the removal of SiH3 from gaseous AsH2(SiH3) to leave AsH2 was studied in ωB97M-V//ωB97X-D3(BJ) (remark: not checked against measurements), where its bond dissociation energy at 0 K equals 2.76 eV.
Within r2SCAN-D4//ωB97X-D3(BJ), the gas-phase dissociation Rh(CO)(PMe3) → Rh(PMe3) + CO (remark: not checked against measurements) is found to have a bond dissociation energy at 0 K of 2.05 eV.
Within B2GP-PLYP-D3(BJ)//ωB97X-D3(BJ), the gas-phase dissociation AlCl3(NH3) → AlCl3 + NH3 (remark: not checked against measurements) is found to have a bond dissociation energy at 0 K of 1.59 eV.
the dissociation of gaseous Ca(OH) into Ca and OH was studied in PBE0-D3(BJ)//ωB97X-D3(BJ) (remark: not checked against measurements), where its bond dissociation energy at 0 K equals 4.08 eV.
the removal of CO from gaseous IrBr(CO)2 to leave IrBr(CO) was studied in CCSD(T)//ωB97X-D3(BJ) (remark: not checked against measurements; includes a large, rough spin-orbit shift), where its bond dissociation energy at 0 K equals 2.57 eV.
the gas-phase dissociation Hmmp → mmp + H (parent molecule: 1-methoxy-2-methyl-2-propanol, mmp: 1-methoxy-2-methyl-2-propoxyl radical) was studied in PBE0-D3(BJ)//ωB97X-D3(BJ) (remark: not checked against measurements), where its bond dissociation energy at 0 K equals 4.31 eV.
the gas-phase dissociation BOCl → BCl + O was studied in B2GP-PLYP-D3(BJ)//ωB97X-D3(BJ) (remark: not checked against measurements), where its bond dissociation energy at 0 K equals 8.28 eV.
the CH3OCF2 + F channel of gas-phase CF3OCH3 dissociation (parent molecule: methyl trifluoromethyl ether) was studied in CCSD(T)//ωB97X-D3(BJ) (remark: not checked against measurements), where its bond dissociation energy at 0 K equals 5.47 eV.
Within B2GP-PLYP-D3(BJ)//ωB97X-D3(BJ), the gas-phase dissociation AlMe2(CH2SiMe3) → AlMe(CH2SiMe3) + CH3 (remark: not checked against measurements) is found to have a bond dissociation energy at 0 K of 3.46 eV.
Within PBE0-D3(BJ)//ωB97X-D3(BJ), the gas-phase dissociation GeF4(thf) → GeF4 + THF (thf: tetrahydrofuran) (remark: not checked against measurements) is found to have a bond dissociation energy at 0 K of 0.54 eV.
the removal of OH from gaseous Ge(OH)3 to leave Ge(OH)2 was studied in CCSD(T)//ωB97X-D3(BJ) (remark: not checked against measurements), where its bond dissociation energy at 0 K equals 2.08 eV.
Within ωB97M-V//ωB97X-D3(BJ), the gas-phase dissociation SiHMeCl2 → SiMeCl2 + H (remark: not checked against measurements) is found to have a bond dissociation energy at 0 K of 3.96 eV.
the gas-phase dissociation Ge(OMe) → Ge + OCH3 was studied in CCSD(T)//ωB97X-D3(BJ) (remark: not checked against measurements; an atom's spin-orbit lowering may be too small), where its bond dissociation energy at 0 K equals 3.70 eV.
Within PBE0-D3(BJ)//ωB97X-D3(BJ), the gas-phase dissociation GeHEt3 → GeEt3 + H (remark: not checked against measurements) is found to have a bond dissociation energy at 0 K of 3.48 eV.
Within PBE0-D3(BJ)//ωB97X-D3(BJ), the gas-phase dissociation InMe2(AsH3) → InMe2 + AsH3 (remark: not checked against measurements) is found to have a bond dissociation energy at 0 K of 0.21 eV.
Within r2SCAN-D4//ωB97X-D3(BJ), the gas-phase dissociation ZnH(NEtMe) → Zn(NEtMe) + H (remark: not checked against measurements) is found to have a bond dissociation energy at 0 K of 3.43 eV.